{"formula": "reconstruction of clean monoclinic HfO2(001) in which 2 F were then put in place of O at 8.5 per nm²", "case": "recoil ejection of F from the surface, kick along the outward normal to the F atom, which has 3 F-Hf bonds to the surface and lies 2.54 Å below the highest atom, 1.06 nm² cell at 0 K", "xc": "r2SCAN+rVV10 on r2SCAN geometries", "remark": "not checked against measurements", "frozen-geometry removal energy E_rem of neutral F [eV]": 7.62}